DFT results

- amorphous Al2O3 with 7.2 OH per nm², reaction OH* + AcOH → OAc* + H2O (AcOH = acetic acid), 1.11 nm² cell, gas at 10 Pa: transition-state theory on optB88-vdW//r2SCAN+rVV10 (remark: r2SCAN+rVV10 missed its lab check on sticking probabilities; one patch of a glass that a learned potential made; the slab has a lower form; with estimated vibrations) log10 of the rate constant of the reverse reaction in s⁻¹ at 250 °C 12.0, log10 of the reactive uptake coefficient at 250 °C 0.0
- clean (100) surface of TiN, reaction [C4H10N]* + Ru(tmm)(CO)3 → [C4H10N]Ru(tmm)(CO)2* + CO (Ru(tmm)(CO)3 = tricarbonyl(trimethylenemethane)ruthenium) at a full inhibitor layer of butylamine (bound by BuNH2 → C4H10N* + ½ H2; 5.6 per nm²), less one molecule per cell,, surface cell area 1.78 nm², p = 10 Pa: transition-state theory on optB88-vdW//r2SCAN+rVV10 (remark: not checked against measurements; a higher saddle may lie on the way; a spectator ligand has slipped on or left its metal; an unconfirmed saddle; with estimated vibrations) log10 of the rate constant of the reverse reaction in s⁻¹ at 250 °C 10.0, log10 of the reactive uptake coefficient at 250 °C -21.8
- amorphous HfO2 surface bearing 6.7 OH groups per nm², reaction [C2H3O2]* + Hf(MeCp)2Me2 → Me* + [C2H3O2]Hf(MeCp)2Me* (Hf(MeCp)2Me2 = dimethylbis(methylcyclopentadienyl)hafnium) at a full inhibitor layer of acetic acid (bound by AcOH + OH* → C2H3O2* + H2O; 6.7 per nm²), surface cell area 1.19 nm², p = 10 Pa: transition-state theory on ωB97M-V//r2SCAN+rVV10 (remark: not checked against measurements; from a constrained structure, not a true saddle; one patch of a glass that a learned potential made; other bonds change too; with estimated vibrations) log10 of the rate constant of the reverse reaction in s⁻¹ at 250 °C 10.1
- bare W(110), reaction C2H5O* → C2H5* + O* at a full inhibitor layer of ethanol (bound by EtOH → C2H5O* + ½ H2; 6.7 per nm²), 1.48 nm² cell: transition-state theory on rev-vdW-DF2//r2SCAN+rVV10 (remark: r2SCAN+rVV10 missed its lab check on layers' densities and losses; a lower path may exist; the products may lie far above their lowest places) log10 of the rate constant of the reverse reaction in s⁻¹ at 250 °C -4.8